Compound  Symmetry  Functional  Remark  C11 [GPa]  C12 [GPa]  C13 [GPa]  C33 [GPa]  C44 [GPa]
Fe4O3S3  R32, No. 155  PET-OMat-S (machine-learned potential)  not the ground state  109.4  107.7  51.37  104.3  29.53
KLiTa2O6  R3  MACE-MPA-0 (machine-learned potential)  -  151.1  8.50  32.67  199.2  -40.58